Computed values

r2SCAN+rVV10 run on a-SiCN:H (21 at.% H, Si46N32C26H28), one CH4 molecule, at one cell's bottleneck, in a ring of 9 Si, 4 C and 5 N atoms, centred 1.18 Å from the nearest atom of the undisturbed glass, closest contact H to H 1.65 Å, at the transition state (remark: the glass is a bond-switching model; for the intact gas, which may also react with the glass) finished: harmonic wavenumber of the guest with the glass held still (highest mode) = 3300 cm-1, harmonic wavenumber of the guest with the glass held still (2nd highest mode) = 3250 cm-1, harmonic wavenumber of the guest with the glass held still (3rd highest mode) = 3150 cm-1, harmonic wavenumber of the guest with the glass held still (4th highest mode) = 3040 cm-1, harmonic wavenumber of the guest with the glass held still (5th highest mode) = 1560 cm-1, harmonic wavenumber of the guest with the glass held still (6th highest mode) = 1540 cm-1
HSE06 on r2SCAN geometries run on indium gallium oxide (amorphous, 1 In per 5 Ga), O atom (bonded to 1 In and 3 Ga; to 1 In and 2 Ga without the defect; 3.96 Å from the defect) at interstitial H (charge -1; as H on metal; nearest metals Ga at 1.5 Å, Ga at 2.6 Å, Ga at 2.7 Å, In at 2.8 Å and Ga at 3.1 Å) (remark: such values missed their lab check; a learned potential made the glass; usually not the lowest form at this charge; includes a lasting rearrangement of the glass; the sign means little, as η is near 1) finished: quadrupole coupling C_Q of ¹⁷O = 3.12 MHz
DFT (LDA) run on HfO2:(Ca,W) in the polar Pca2₁ phase, on 6.25% and 6.25% of cation sites respectively, 0 GPa, one Hf28Ca2W2O64 quasirandom supercell, spatially uniform +P to −P switching, tetragonal pathway (remark: the same calculation in r2SCAN+rVV10 missed its lab check; real films switch at far lower fields) finished: intrinsic coercive field from the path's steepest slope (forward) = 13.0 MV/cm, intrinsic coercive field from the path's steepest slope (backward) = 15.0 MV/cm
HSE06-D3(BJ)//r2SCAN+rVV10 run on β-ZrF4(100) decorated with a single ZrF4 unit, reaction Zr* + 4 F* + 2 NH3(g) → ZrF2(NH2)2(g) + 2 HF(g) at the added Zr atom (originally bonded to 6 F), cell area 1.54 nm² (remark: r2SCAN+rVV10 missed its lab check on which materials etch) finished: overall reaction energy per atom removed = 4.02 eV
HISS run on alpha-Al2O3 in #167, vacancy-C pair (V(O)–C(O)), spin magnetic moments of 1 and 0 μB in charge states +1 and 0, respectively, metastable in charge state +1 (remark: such barriers missed their lab check, and real ones can be far lower) finished: Marcus capture barrier (electron capture at charge +1) = 2.11 eV, classical capture barrier from the configuration-coordinate curves (hole capture at charge 0) = 2.11 eV, Marcus capture barrier (hole capture at charge 0) = 2.15 eV
DFT-HSE06 run on oxygen vacancy (V_O) close to the interface of indium-terminated InP(001) with Al2O3, 3.3 Å into the amorphous Al2O3 from interface 2, the lower cation-terminated (001) face of InP against Al2O3, at a site bonded to 3 Al, Fermi level at the VBM of InP, against O2 molecules (remark: one site in one model; a nearby site is lower; a lower state of another sort isn't counted; includes a wider rearrangement of the stack; a lower structure may be missing; not checked against measurements) finished: formation energy (charge +2) = 3.37 eV
r2SCAN+rVV10 run on HfS2 in P-3m1, 1T polytype, in tension along [2-1-10], other stresses relaxed (remark: not checked against measurements; in r2SCAN+rVV10 an instability sets in before the peak) finished: engineering tensile strain at the peak stress = 25 %
RPBE//rev-vdW-DF2 run on the reaction CH2OH* → HCHO* + H* on Al/Ru-terminated RuAl(110) (remark: not checked against measurements) finished: reaction energy (each species adsorbed separately) = -0.82 eV
RPBE-D3(0) on r2SCAN+rVV10 geometries run on one N atom on free-standing monolayer 1H-WS2 with two S vacancies, one in each face and as close as they can be (remark: r2SCAN+rVV10 missed the one such barrier measured; bonds of the sheet break open; only between two bound sites, not for getting free; leaving the opening costs more; partly strain, at r2SCAN+rVV10's lattice constant) finished: barrier to pass through the sheet from where it lands = 0.38 eV
LAK on r2SCAN geometries run on a-InGaZnO (In:Ga:Zn = 10:1:1), In atom (bonded to 5 O; 3.95 Å from the defect) (the higher in coupling of 2 such) at an O vacancy (charge +2; the missing O was bonded to 4 In; nearest metals In at 2.1 Å, In at 2.4 Å, In at 2.4 Å, In at 2.7 Å and In at 3.6 Å) (remark: such values missed their lab check, which had only other elements; a learned potential made the glass) finished: quadrupole coupling C_Q of ¹¹⁵In = 189 MHz
DFT-PBEsol run on bare Mo(110), band of the In-C stretch of CH3 bonded to In (one mode per cell) at the reacting site after the step InMe3 → InMe2* + Me*, 1.1 nm² cell (remark: the product may have lower forms) finished: mean length of the stretching bonds = 2.151 Å
RPBE ΔSCF on r2SCAN+rVV10 geometries run on pristine C54 TiSi2(001), surface Ti atom (bonded to 8 Si, and to Cl of the adsorbate; level with the adsorbate-free surface's top heavy atom; one of 3 alike) beside reacted WCl5 (split into Cl4W (on Si and Ti) and Cl (on Ti)), θ = 0.64 nm⁻² (remark: its lab check passed, but had no case like this; the thin slab distorts; the surface is metastable, as it has a lower form; other products may be lower) finished: core-level Ti 2p3/2 binding-energy shift (relative to the substrate's own line) = 0.56 eV
DFT-HSE06 run on α-quartz SiO2 in P3221, N on O's site next to interstitial Li, net spin 1 μB at charge -1 and 0 μB at charge -2, in a metastable form at charge -2 (remark: one charge is never the lowest (negative U); the pair isn't bound at some charges; from an extrapolated curve; such barriers missed their lab check, and real ones can be far lower) finished: Marcus capture barrier (electron capture at charge -1) = 0.27 eV
DFT-r2SCAN run on a-InGaZnO (In:Ga:Zn = 5:1:3), O atom (neighbours Zn at 1.92 Å (which has 5 O), In at 2.12 Å (5 O), Zn at 2.13 Å (4 O), In at 2.17 Å (6 O); 2.51 Å from the defect) at interstitial H (charge -1; as H on metal; nearest metals Zn at 1.7 Å, In at 1.9 Å, In at 2.7 Å, In at 3.3 Å and Ga at 3.3 Å) (remark: such values missed their lab check; a learned potential made the glass; usually not the lowest form at this charge) finished: quadrupole coupling C_Q of ¹⁷O = 2.63 MHz, field-gradient asymmetry η = 0.29
r2SCAN+rVV10//rev-vdW-DF2 run on the reaction Ru(EtCp)(dmpd)* → Ru(dmpd)* + (EtCp)* on Ru(10-11), dmpd: 2,4-dimethylpentadienyl (remark: the same calculation in rev-vdW-DF2 missed its lab check; a lower path, on which other bonds change too, may exist; DFT didn't follow the whole path) finished: activation barrier from the adsorbed reactant = 1.46 eV, energy of the transition state relative to the gas-phase reactant = -0.83 eV
r2SCAN on HSE06 geometries run on A-La2O3, Cr on the La site (Cr(La)), charge +1, spin 1, about C3v symmetry, nucleus: O with 1 Cr at 1.77 Å and 3 La at 2.62 to 2.69 Å, 1.77 Å from the atom with the most spin, mean of 3 alike (remark: in a test radical the isotropic part was over 25% off the all-electron value) finished: isotropic ¹⁷O hyperfine coupling a = -0.62 MHz, axial ¹⁷O hyperfine coupling b (A∥ = a + 2b) = -6.15 MHz